Simulation summary

- ReSe8W3 [Pmm2], point defect Mo_W (site 3 of 3), 1/6 substitution: r2SCAN+D3(BJ) lattice constant a 3.286 Å, lattice constant b 13.06 Å, lattice constant c 5.725 Å, mean distance from the doped site to its 6 nearest neighbours 2.530 Å, change in volume per atom -0.034 %
- Al3AuHfNiPtZr2 [Imm2]: DFT (LDA) density of states within about 0.4 eV of the Fermi level 0.569 states/eV per atom
- As4Ga8PSb3 [Cm]: DFT-HSE06 calculated widest gap near the Fermi level 0.726 eV, calculated gap between filled and empty levels 0.726 eV
- AlCu2GaO4 [P-3m1], point defect Si_Ga, 1/4 substitution: SevenNet-0 (machine-learned potential) substitution energy -1.7 eV
- Mo3VS5Se3 [P3m1]: HISS largest spin moment on one atom 1.213 μB
- MgNiSc(001) surface [Cmcm], 5.7-Å-thick slab: r2SCAN+rVV10 work function 3.7 eV
- Se3Y4Zn [I4/mmm], neutral point defect Vac_Zn, 32-atom simulation cell: vdW-DF density of states within about 0.4 eV of the Fermi level 0.490 states/eV per atom
- YAu6Al [C2/m], neutral Au-on-Y antisite, 32-atom cell, from the pure elements: DFT-HSE06 (remark: doubtful: it includes the strain energy of another functional's geometry) defect formation energy 2.9 eV